We ran r2SCAN+rVV10 on C13H24N2O (No. 13) and found that its H–N nearest-neighbor distance is 1.02 Å, its C–H nearest-neighbor distance is 1.09 Å and its C–O nearest-neighbor distance is 1.25 Å.

We ran r²SCAN on Ta6AlSi (Pm-3) and found that its minimum Ta–Ta interatomic distance is 2.56 Å, its Ta–Si nearest-neighbor distance is 2.87 Å and its Ta–Al nearest-neighbor distance is 2.88 Å.